DFT results

* crystalline NiPd electrode on a-HfSiO$_4$, with 7 O/nm² at the interface: r2SCAN with HSE06 band edges (remark: a learned potential made the glass; doubtful) p-type barrier height 2.636 eV
* crystalline AlV on amorphous Al2O3 with 4.5 O/nm² between them: r2SCAN with HSE06 band edges (remark: a learned potential made the glass; doubtful) p-type barrier height 4.549 eV
* a-SiO$_2$/4H-SiC (11$\bar{2}$0) heterojunction: r2SCAN with dielectric-dependent hybrid r2SCAN band edges (remark: a learned potential made the glass; this method missed its lab check) valence band discontinuity (hole barrier) 3.89 eV, E$_c$(insulator) − E$_v$(semiconductor) 5.78 eV; vs expt.: the interface of SiO2 with SiC (4H): valence band offset = 2.9 eV (SiC's edge is the higher, (0001) face, internal photoemission)
* Al$_3$Zr electrode on a-HfSiO$_4$: r2SCAN with HSE06 band edges (remark: a learned potential made the glass; doubtful) p-type barrier height 4.937 eV
* a-Al$_{0.8}$Ta$_{0.2}$O$_{1.24}$N$_{0.31}$/4H-SiC heterojunction: r2SCAN with hybrid band edges (remark: a learned potential made the glass) valence band discontinuity (hole barrier) 1.977 eV
* a-Mg$_{0.6}$Y$_{0.4}$O$_{1.2}$/GaN heterojunction: r2SCAN with hybrid band edges (remark: a learned potential made the glass) valence band discontinuity (hole barrier) 1.618 eV
* Ag3Ir on amorphous SiO2: r2SCAN with HSE06 band edges (remark: a learned potential made the glass; doubtful) p-type barrier height 5.25 eV
* crystalline Hf$_3$WN$_4$ electrode on a-HfO$_2$: r2SCAN with HSE06 band edges (remark: a learned potential made the glass; doubtful) p-type barrier height 3.475 eV